Crystal  Symmetry  Case  Functional  Remark  Result
ordered PdTe0.5Se1.5 (100) surface  P2_1, no. 4  slab thickness = 6.1 Å  GGA-PBE  -  surface energy 0.20 J m⁻²
Pb2Cd2Se3S  I4/mmm  -  DFT-LDA  -  formation energy per atom -0.47 eV per atom
ordered CdSe0.5Te0.5  P3m1, no. 156  -  optB88-vdW  doubtful: the gap is so narrow that the bands may be crossed or inverted  computed smallest direct gap 0.117 eV
RuNi  -  (100) film, about 8 Å thick ({111} on the underlying cubic axes), with Co for the outermost Ni  DFT-LDA  -  mean NN distance 2.495 angstrom; thickness d from the bottommost to the topmost atom 6.192 angstrom; first-neighbor distance from a substitutional site to the film's host atoms 2.487 angstrom